DFT results

[r2SCAN] Si dangling bond back-bonded to two N and one O near the Si4O5N2/Si(001) interface, 1.9 Å into the amorphous Si4O5N2 from interface 1, total charge 0, reaction: Si-H + NH3 → Si-NH2 + H2 (remark: one path at one site in one model; an end point may not be fully relaxed; the path dips below its start; not checked against measurements): reaction energy (final less initial state) = -0.13 eV
[HSE06 on r²SCAN geometries] amorphous mixed oxide of indium, gallium and zinc in the atomic proportions 1:2:1, Zn atom (bonded to 5 O at 1.88 to 2.48 Å), quenched sample no. 1, free of defects (remark: such values missed their lab check; a learned potential made the glass): quadrupole coupling C_Q of ⁶⁷Zn = 32.1 MHz
[ωB97M-V/SMD//B3LYP-D4] aqueous cleavage of the Si-N bond of Si(NHSiH3)2F-NHSiH3 (a cluster model of silicon nitride) by H2O2 (keeping its O-O bond), with 3 extra explicit water molecules and 1 M etchant, via an associative route (remark: this method missed its lab check): electronic energy of the third transition state relative to the separated reactants (Si-N breaks) = -21.8 kJ/mol, electronic energy of the product complex relative to the separated reactants = -68.7 kJ/mol
[CCSD(T)//ωB97X-D3(BJ)] gas-phase dissociative ionization e⁻ + SiH3(tBu) → SiH3⁺ + tBu + 2 e⁻ (remark: not checked against measurements): thermochemical threshold energy at 0 K = 11.47 eV
[r²SCAN+rVV10] Cu2O(100) with 5.6 bridging OH per nm² (a model of copper's native oxide), Mo(CO)6 adsorbed, 1.43 nm² cell: shortest distance from the molecule's O to the surface's H = 2.04 Å, net Bader charge of the adsorbed molecule = -0.04 e
[HSE06] Ge dangling bond with three Ge back-bonds in the near-interface region of Ge(001) covered by HfO2, interface 1 (HfO2 on the upper Ge(001) face), 0.4 Å into the Ge (remark: one site in one model): net spin moment (charge state +1) = 0.00 μB, length of the Ge atom's shortest bond, to Ge (charge state +1) = 2.421 Å, intrinsic atomic orbital (IAO) charge of the Ge atom (charge state +1) = 0.29 e
[r²SCAN+rVV10] free-standing (101) slab of polar orthorhombic (Pca21) HfO2 with 8 cation layers, polar axis: c, adsorbed HF: 3 per face, cell area: 36 Å² (remark: not checked against measurements; it may have no barrier to the lower form; sensitive to the arrangement of H; only metastable): vacuum level at the polarization's positive face minus that at its negative face = -2.07 eV, change in ionisation energy from the bare film (from the bulk band edge, mean of both faces) = 0.80 eV
[PBEsol on rescaled r²SCAN geometries] Ni3 Si1 (Pm-3m), one C atom captured by the Ni monovacancy, C coordinated by 5 Ni, vacancy formation energy included, C from CH4 releasing H2, removed Ni referenced to elemental Ni (remark: not checked against measurements): solution energy (without zero-point energy) = 3.91 eV, solution energy (with zero-point energy from r2SCAN) = 3.39 eV
[transition-state theory on HSE06-D3(BJ)//r²SCAN+rVV10] clean Si(001)-2×1, strained by −1.5% in its plane, reaction C (adatom) + Si (top layer) → C (top layer) + Si (adatom) (an adatom's exchange into the top layer), 2.29 nm² cell (remark: not checked against measurements): log10 of the rate constant of crossing the barrier in s⁻¹ (400 °C) = 5.5, log10 of the rate constant of crossing the barrier in s⁻¹ (600 °C) = 7.3, log10 of the rate constant of crossing the barrier in s⁻¹ (800 °C) = 8.4, log10 of the rate constant of crossing the barrier in s⁻¹ (1000 °C) = 9.1
[r²SCAN on HSE06 geometries] wurtzite ZnO (P63mc), Cu on Zn's site next to a vacancy of Zn, charge 0, spin 3/2, about C1 symmetry, nucleus: Zn with 4 O at 1.94 to 2.01 Å, 4.57 Å from the atom with the most spin (remark: another electronic state than HSE06's; sensitive to the k-mesh): quadrupole coupling eQVzz/h of ⁶⁷Zn = 13.4 MHz, net spin on the atom (in its Voronoi cell) = 0.009 electrons
[r²SCAN+rVV10] H-free amorphous silicon oxycarbide with 9 at.% C (Si42C10O64 model), reaction Si-O + NH3 → Si-NH2 + H-O of one molecule with one Si-O bond, attack at the Si of one SiO4 unit, 1.61 Å bond taken as typical, leaving O shared by 2 Si with a bridging angle of 122° (remark: the glass is a bond-switching model; other bonds change too): zero-point correction to the reaction energy (from the free gas and the empty glass) = 0.11 eV
[r²SCAN+rVV10] a regular Al-Sn bond near the interface of amorphous Al2O3 on SnO(001), 0.7 Å into the SnO from interface 1, total charge 0, reaction: Al-Sn + H2O → Al-OH + H-Sn (remark: one path at one site in one model; an end point may not be fully relaxed; not checked against measurements): energy of the transition state relative to the neutral site alone and H2O in the gas = 1.44 eV, energy of the final state relative to the neutral site alone and H2O in the gas = -0.07 eV